perovskite SrTiO₃:Zr (1 Zr_Ti per 4 f.u.), (110) epitaxial film at a biaxial misfit strain of -2%, P1 phase, pseudocubic axes chosen so that a ≤ b | PBEsol (remark: not checked against measurements; for one orientation of the dopants; omits the quantum motion that keeps real SrTiO3 non-polar; includes local shifts around the defects) | average polar displacement of Ti along a 0.064 Å | mean polar displacement Δ_Ti along b 0.062 Å | average polar shift of Ti in the c direction 0.024 Å
the Σ3 (552)/(112)[1-10] asymmetric tilt grain boundary in CsCl-type RhAl | r²SCAN | shortest Al–Al interatomic distance 2.41 Å | smallest distance between an aluminum atom and any rhodium atom 2.40 Å | shortest Rh–Rh interatomic distance 2.85 Å
clean NiSi(010) (Pnma setting, b the shortest axis), W atom (bonded to O and 4 Cl, and to Si and Ni of the surface) of intact adsorbed WOCl4, at a coverage of 0.89/nm² | RPBE ΔSCF on r²SCAN+rVV10 geometries (remark: not checked against measurements; the thin slab distorts; the surface is metastable, as it has a lower form; at best metastable, as a reacted form is lower; less sure for a transition metal in a compound) | ΔEB(W 4f7/2) with Φ of the adsorbate-free surface added, referenced to the W site bonded to O and 4 Cl in gaseous WOCl₄ -5.30 eV
first transition state in the aqueous cleavage of the Si-O bond of Si(OSiH3)2F-OSiH3 (a cluster model of SiO2) by HF2⁻ with NH4⁺, 3 further explicit waters, etchant at 1 mol/L, its parts already together, associative path; at this point: Si-F forms | ωB97M-V/SMD//B3LYP-D4 | Wiberg bond index of the Si–O bond to the leaving group 0.71 | IAO charge on the central Si atom 1.96 e | intrinsic atomic orbital (IAO) charge of the departing oxygen -1.00 e | Wiberg bond index of the forming Si–F bond 0.14
PCl₃(ads) on bare monoclinic-phase ZrO₂(1̄11), molecular adsorption, coverage 0.75 nm⁻² | HSE06-D3//r²SCAN+rVV10 (remark: not checked against measurements; at best metastable, as a reacted form is lower in r2SCAN+rVV10) | E_ads (negative for stable adsorption) -1.24 eV
Si [Fd3̄m, no. 227], (111) cleavage through a layer of substitutional Ga on Si sites, 1.95 Ga atoms/nm² (1 per 4 primitive surface cells), charge-neutral supercell, cleaved between atomic layers 2.36 Å apart | r²SCAN (remark: on a k-mesh that may miss the band edges) | computed band-gap energy at an unrelaxed cleavage opening of 0.25 Å 0.00 eV | computed band-gap energy at an unrelaxed cleavage opening of 0.45 Å 0.00 eV | computed band-gap energy at an unrelaxed cleavage opening of 0.6 Å 0.00 eV | computed band-gap energy at an unrelaxed cleavage opening of 0.65 Å 0.00 eV | computed band-gap energy at an unrelaxed cleavage opening of 0.9 Å 0.00 eV | computed band-gap energy at an unrelaxed cleavage opening of 1.4 Å 0.00 eV
wurtzite Al₀.₈₃Sc₀.₁₇N doped with 4.17% Y on the cation sites, single-domain, fully relaxed Al₃₈Sc₈Y₂N₄₈ supercell, one special quasi-random structure | r²SCAN+rVV10 (remark: this method missed its lab check) | piezoelectric coefficient d33 11.2 pm/V | piezoelectric coefficient d31 -4.4 pm/V | piezoelectric coefficient d15 -3.2 pm/V | d33,f (clamped film, along c) 7.16 pm/V
monoclinic HfO2 [P21/c], P on Hf's site, charge -1, P relaxed off the site, no free-carrier scattering, 1e20 defects/cm³, averaged over directions | r²SCAN + T-matrix and Boltzmann transport (remark: this method missed its lab check on dopants that give free carriers; the defect's scattering is probably a little low; the host's anharmonic force constants fit less well than usual) | lattice thermal conductivity suppression (1 − κL/κL,0) at 300 K 16 % | excess thermal resistivity at 300 K 15 m K/kW
HfN [Fm3̄m, no. 225], titanium hopping between interstitial positions | r²SCAN | Q_Bader(Ti), lowest-energy state 0.99 e | magnetic moment of Ti in the lowest-energy state 0.0 μB | relaxation volume Ω_rel of the lowest-energy state 22.4 Å^3 | nearest titanium-nitrogen separation in the lowest-energy state 1.99 Å | nearest titanium-hafnium separation in the lowest-energy state 2.13 Å
elementary step AlHCl₂* + * → AlCl₂* + H* on RuAl(100) with Al termination | rev-vdW-DF2 (remark: this method missed its lab check) | activation energy from the adsorbed reactant 1.15 eV | ETS relative to the gas-phase reactant -1.37 eV
perovskite superlattice with SrTiO₃ and LaAlO₃ layered parallel to the (001) plane, alternating 3 and 1 cation layers, zero stress, space group P4bm, pseudocubic axes with a ≤ b | PBEsol on r²SCAN+rVV10 geometries (remark: not checked against measurements) | average oxygen Born charge along a -3.00 e | mean Born effective charge Z*bb of O -3.00 e | average c-axis Born charge of oxygen -2.85 e
dipolar dissociation (DD) channel e + TiH₃(SH) → H⁻ + [TiH₂(SH)]⁺ + e (gas phase, rearranged cation) | B2GP-PLYP-D3(BJ)//ωB97X-D3(BJ) (remark: not checked against measurements) | thermochemical threshold Eth(0 K) 8.89 eV
the gas-phase reaction Si(CH3)3(OH) → C2H6 + Si(CH3)(OH) | ωB97M-V//PBE0-D3(BJ) (remark: not checked against measurements) | enthalpy of reaction at 298 K 228.0 kJ mol⁻¹
amorphous In-Zn oxide (In:Zn = 1:2), In atom (bonded to 6 O at 2.13 to 2.34 Å), defect-free, quenched sample 1 | r²SCAN with semicore states (remark: such values missed their lab check, which had only other elements; a learned potential made the glass) | ¹¹⁵In quadrupolar coupling constant C_Q -84 MHz
gas-phase dissociative electron attachment e⁻ + HfEt(NMe2)2 → Hf(NMe2)2⁻ + C2H5 | B2GP-PLYP-D3(BJ)//ωB97X-D3(BJ) (remark: not checked against measurements) | thermochemical threshold Eth(0 K) 2.74 eV
a stack of MoS2, WS2 and MoS2 (bottom to top) in AbA CaC AcA stacking, sites lettered from the bottom, anions in capitals, strained to a common lattice | rev-vdW-DF2 (remark: not checked against measurements) | valence band edge referenced to the upper vacuum level -5.502 eV | conduction band edge Ec relative to the vacuum level on the upper side -4.419 eV
amorphous In-Ga-Zn oxide (In:Ga:Zn = 4:2:3), O atom (bonded to 1 In and 2 Ga; 2.71 Å from the defect) at an O vacancy holding one H (charge -1; as H on metal; the missing O was bonded to 1 In, 1 Ga and 1 Zn; nearest metals Zn at 1.8 Å, In at 1.8 Å, In at 2.8 Å, In at 2.9 Å and Ga at 3.1 Å) | r²SCAN (remark: not checked against measurements; a learned potential made the glass; metals trap two of the electrons, and in HSE06 such forms are almost never as stable as charge +1; without the cell's charged background, about 0.2 eV higher per unit of positive charge; with the core hole its sign may differ) | initial-state chemical shift of the O 1s binding energy from its mean in the defect-free film -0.23 eV | initial-state oxygen 1s core-electron binding energy minus that of the same atom without the defect -0.33 eV
clean Mo(110) surface, full inhibitor layer of FC6H4NH2 (bound by FC6H4NH2 → C6H5NF* + ½ H2), supercell area 1.54 nm², surface density 2.6 molecules per nm² | r²SCAN+rVV10 (remark: this method missed its lab check on layers' densities and losses; the full layer is bonded otherwise than a lone molecule) | average reaction energy per molecule -2.74 eV | ΔEr of re-attaching the weakest-held molecule -2.01 eV
β-Si₃N₄(0001) with OH and NH coverages of 6.0 and 6.0 nm⁻², etch step (*N)SiF3 + HCl(g) → *NH + SiClF3(g) (HCl breaking the last Si-N back bond; once the site has reacted with 2 HF), 1.50 nm² surface cell | HSE06-D3(BJ)//r²SCAN+rVV10 (remark: one edge is a state of the slab's back; the reference surface relaxed to a lower form; the surface is metastable, as it has a lower form) | computed electronic band gap of the thin slab prior to the step, with surface states included 5.02 eV | vacuum-referenced highest occupied eigenvalue of the slab prior to the step -7.38 eV | energy of the lowest unoccupied state of the initial slab, referenced to vacuum -2.36 eV | computed thin-slab band gap including surface states after the reaction step and removal of any gaseous product 5.02 eV | slab HOMO energy vs. vacuum after reaction, with any gas-phase product removed -7.07 eV | lowest unoccupied energy level of the slab relative to vacuum after the reaction step and removal of any gaseous product -2.05 eV
tetragonal (P42/nmc) HfO₂:Ca with Ca at a cation-site fraction of 3.12% and compensating V_O at an O-site fraction of 1.56%, polar-phase (001) in-plane lattice, ε∥ = -2%, this phase in its lowest-energy epitaxial orientation, single quasirandom Hf₃₁CaO₆₃ supercell | PBEsol (remark: the same calculation in r2SCAN+rVV10 missed its lab check) | mean strain-clamped static permittivity, electronic plus ionic 50.9 | clamped static out-of-plane κ for a fourfold axis lying in the film plane 74.7 | lowest principal static dielectric constant at constant strain 19.6 | intermediate principal clamped static permittivity ε^S 57.5 | highest principal static k value at fixed strain 75.7
α-cristobalite SiO₂(101) surface with 4.9 single silanol groups per nm², band of the symmetric Si-C stretch of CH3 bonded to Si (mixed with the Si-N stretch of N bonded to two C and Si; one mode per cell) at the reacting site after the step O-H* + SiMe2(NMe2)2 → O-SiMe2(NMe2)* + HNMe2, cell area 1.6 nm² | PBEsol (remark: the product may have lower forms) | mean bond distance of the stretching bonds 1.857 Å
the aqueous cleavage of the Ga-O bond of [Ga(OH)3-OSi(OH)3]⁻ (a cluster model of a silicate of Ga) by HF with H3O⁺, 3 further explicit waters, etchant at 1 mol/L, its parts already together, a path on which the metal first binds the new group | ωB97M-V/SMD//B3LYP-D4 (remark: this method missed its lab check; the metal has fewer neighbors than in many solids, so may react far more easily than its film; the metal may hold too few waters; ωB97M-V's barriers on metals are below measured ones; forms with a further bridge, which can be much lower, were left out) | Gibbs free energy barrier at 25 °C (largest rise from the reactants or any preceding minimum) 27.9 kJ mol⁻¹ | log10(k_Eyring/s⁻¹) per bond at 25 °C with 1 mol/L pre-associated etchant 7.9
the gas-phase reaction Mo(NtBu)2(OtBu)2 → Mo(NtBu)2(OtBu) + OtBu | r²SCAN-D4//PBE0-D3(BJ) (remark: not checked against measurements) | BDE_298 391.4 kJ mol⁻¹
removal of one hydrogen atom from an isolated RuH₂(CO)₂ molecule to leave RuH(CO)₂ | ωB97M-V//ωB97X-D3(BJ) (remark: not checked against measurements) | bond dissociation energy D_0 2.90 eV